Simulation summary

## diamond cubic Si (space group Fd-3m), Zn on Si's site next to interstitial H, charge 0, spin 1/2, about C1 symmetry, nucleus: Zn with 1 H at 1.75 Å and 3 Si at 2.33 to 2.39 Å, part of the defect, 2.39 Å from the atom with the most spin
HSE06 results
remark: probably depends on the cell's size
net spin within the atom's Voronoi cell: 0.110 electrons
site-projected net spin of s character (PAW sphere): -0.004 electrons
p-orbital spin population in the atom's PAW sphere: 0.063 electrons
d contribution to the site's PAW-sphere spin magnetisation: 0.007 electrons

## 4H-SiC, complex of an interstitial oxygen atom and the silicon vacancy, 4H polytype, charge +1, spin 1/2, on the hexagonal site of Si, about Cs symmetry, nucleus: C with 4 Si at 1.88 to 1.89 Å, 2.88 Å from the atom with the most spin, mean of 2 alike
r2SCAN on HSE06 geometries results
remark: a lower, rearranged state exists
net spin within the atom's Voronoi cell: 0.040 electrons

## β-Si$_3$N$_4$ (space group P6$_3$/m, no. 176), antisite silicon on the nitrogen sublattice, charge +2, spin 1/2, on the N site with 3 Si at a mean 1.73 Å, about C1 symmetry, nucleus: Si with 3 N at 1.68 to 1.70 Å and 1 Si at 2.33 Å, 2.33 Å from the atom with the most spin
DD-PBE0 on HSE06 geometries results
net spin within the atom's Voronoi cell: 0.160 electrons

## alpha-quartz SiO$_2$ (space group P3$_2$21, no. 154), complex of a fluorine atom occupying an oxygen lattice site and a carbon atom occupying a silicon lattice site, charge 0, spin 1/2, about C1 symmetry, nucleus: Si with 4 O at 1.61 to 1.64 Å, 2.66 Å from the atom with the most spin
DD-PBE0 on HSE06 geometries results
net spin within the atom's Voronoi cell: 0.003 electrons

## m-HfO$_2$, gold atom occupying a hafnium lattice site, charge -2, spin 1/2, about C1 symmetry, nucleus: Hf with 7 O at 1.99 to 2.27 Å, 3.66 Å from the atom with the most spin
PBEsol on HSE06 geometries results
net spin within the atom's Voronoi cell: 0.008 electrons